Simulation summary

Calculations on TaWO4 (space group Pmmm) with DFT (r2SCAN) yield a density of 10.37 g/cm³, a mean distance to the nearest neighbour of 1.993 Å, a lattice constant a of 2.773 Å, a lattice constant b of 7.031 Å, a lattice constant c of 7.045 Å and a mean distance from the W site to its 6 nearest neighbours of 2.039 Å.
With DFT (PBEsol), we obtain for RbHClF (space group No. 46) a density of 2.751 g/cm³, a mean distance to the nearest neighbour of 1.705 Å, a lattice constant a of 7.884 Å, a lattice constant b of 6.591 Å, a lattice constant c of 6.547 Å and a mean distance from the Rb site to its 12 nearest neighbours of 3.304 Å.
With DFT (PBEsol), we obtain for Ba2LaNbO6 (space group No. 225) a density of 6.211 g/cm³, a mean distance to the nearest neighbour of 2.235 Å, a lattice constant a of 8.637 Å and a mean distance from the La site to its 6 nearest neighbours of 2.333 Å. Experiment gives Ba2LaNbO6 (Fm-3m) a = 8.592 Å (cubic).
Calculations on Hf2Ti2N3 (space group No. 160) with DFT (PBEsol) yield a density of 10.02 g/cm³, a mean distance to the nearest neighbour of 2.152 Å, a lattice constant a of 3.054 Å, a lattice constant c of 30.43 Å and a mean distance from the Ti site to its 6 nearest neighbours of 2.147 Å.
With DFT (PBEsol), we obtain for ZrHfSi4 (space group P2/c) a density of 6.618 g/cm³, a mean distance to the nearest neighbour of 2.628 Å, a lattice constant a of 4.966 Å, a lattice constant b of 8.894 Å, a lattice constant c of 4.966 Å and a β of the conventional cell of 119.0 °.
Calculations on SrAl2TiO6 (space group P4/mmm) with DFT (PBEsol) yield a density of 4.834 g/cm³, a mean distance to the nearest neighbour of 1.960 Å, a lattice constant a of 3.662 Å, a lattice constant c of 7.311 Å and a mean distance from the Sr site to its 12 nearest neighbours of 2.712 Å.
Calculations on SrCoSO2 (space group No. 123) with DFT-LDA yield a density of 5.277 g/cm³, a mean distance to the nearest neighbour of 2.149 Å, a lattice constant a of 3.863 Å, a lattice constant c of 4.442 Å and a mean distance from the Co site to its 4 nearest neighbours of 1.931 Å.
Calculations on GaAlSe3 (space group No. 12) with DFT (PBE) yield a density of 4.802 g/cm³, a mean distance to the nearest neighbour of 2.467 Å, a lattice constant a of 16.46 Å, a lattice constant b of 3.853 Å, a lattice constant c of 7.462 Å and a β of the conventional cell of 102.8 °.